{"formula": "Bi2Sb2S3Te3", "sg": "No. 8", "xc": "MACE-MPA-0+D3(BJ) (machine-learned potential)", "shear modulus (Hill average) [GPa]": 15.69, "Young's modulus (Hill average) [GPa]": 41.30}
{"formula": "TaSiC2", "sg": "No. 156", "xc": "PET-OMAD-S (machine-learned potential)", "shear modulus (Hill average) [GPa]": 80.02, "Young's modulus (Hill average) [GPa]": 211.8, "elastic constant C11 [GPa]": 346.0, "elastic constant C12 [GPa]": 94.10, "elastic constant C13 [GPa]": 143.4, "elastic constant C33 [GPa]": 353.2}
{"formula": "Mo3Fe3Sn2", "sg": "R-3m", "xc": "MACE-MPA-0 (machine-learned potential)", "shear modulus (Hill average) [GPa]": 27.80, "Young's modulus (Hill average) [GPa]": 79.36, "elastic constant C11 [GPa]": 243.5, "elastic constant C12 [GPa]": 148.9, "elastic constant C13 [GPa]": 143.0, "elastic constant C33 [GPa]": 288.6}
{"formula": "V4TiCN4", "sg": "P3m1", "xc": "SevenNet-l3i5 (machine-learned potential)", "shear modulus (Hill average) [GPa]": 154.7, "Young's modulus (Hill average) [GPa]": 401.1, "elastic constant C11 [GPa]": 537.1, "elastic constant C12 [GPa]": 264.1, "elastic constant C13 [GPa]": 133.0, "elastic constant C33 [GPa]": 829.5}